First-principles data

Calculations on MgCd₂Se₃ (C2) with MACE-MPA-0 (machine-learned potential) yield a cell volume per atom of 26 A^3/atom.

With GGA-PBEsol, we obtain for MnNi3Te3Se (R3m) a cell volume per atom of 21 A^3/atom.

Calculations on La₂Y₂PtCu₃ (Pmm2) with GGA-PBEsol yield a cell volume per atom of 23 A^3/atom.

With r²SCAN, we obtain for Zn₂In₃ (P4/mbm) a cell volume per atom of 22 A^3/atom.

Calculations on ZrNbW₄Cr₂N₄ (I4mm) with GGA-PBEsol yield a cell volume per atom of 12 A^3/atom.

With r²SCAN, we obtain for CaYLi₂Pb₂ (C2/m) a cell volume per atom of 25 A^3/atom.

Calculations on SrAuO₂ (R3̄m) with r2SCAN+D3(BJ)-ATM yield a cell volume per atom of 20 A^3/atom.

Calculations on Ba₂HfNbO₆ (Fm3̄m) with rMS-RPBEl yield a cell volume per atom of 14 A^3/atom.

With SevenNet-0 (machine-learned potential), we obtain for Ba₂Ag₃PdZn₄ (C222) (remark: doubtful: it relaxed to a cell whose proportions differ from the given one's by over 8%) a cell volume per atom of 24 A^3/atom.

With PET-OMAD-S (machine-learned potential), we obtain for NbAg (Pm-3m) a cell volume per atom of 17 A^3/atom.

Calculations on In₂Ga₆Se₇S (Cm) with rVV10 yield a cell volume per atom of 27 A^3/atom.

Calculations on V₄Co₄Ni (I4/mmm) with PET-OMat-S (machine-learned potential) yield a cell volume per atom of 12 A^3/atom.